DFT results

We ran rev-vdW-DF2//r²SCAN+rVV10 on the etch reaction MnCl2(s) + CH3COOH(g) → MnCl(CH3COO)(g) + HCl(g) of MnCl2 in its bulk form [R-3m] (remark: only r2SCAN+rVV10 has a lab check's verdict) and found that its overall reaction energy per atom removed is 2.09 eV.